{"formula": "monoclinic GaAlS2Se", "sg": "Cm", "case": "+2.4% uniaxial strain along [010]", "xc": "rSCAN", "theoretical band gap E_g [eV]": 2.3}
{"formula": "tetragonal Al4PAs2Sb", "sg": "P-42m", "xc": "r2SCAN0", "theoretical band gap E_g [eV]": 2.1}